{"formula": "beta-Si3N4 (0001) with 6.0 OH and 6.0 NH groups per nm²", "case": "reaction N-H* + Mo(C6H6)2 → N-Mo(C6H6)(C6H6·H)*, surface cell area 1.50 nm²", "xc": "rev-vdW-DF2//r2SCAN+rVV10", "remark": "r2SCAN+rVV10 missed its lab check on barriers; a higher saddle may lie on the way; a lower path may exist; from a constrained structure, not a true saddle; its electronic state is in doubt; the path was followed in a higher electronic state; the saddle may be that of another motion; the slab has a lower form", "activation barrier (from the adsorbed state) [eV]": 2.97}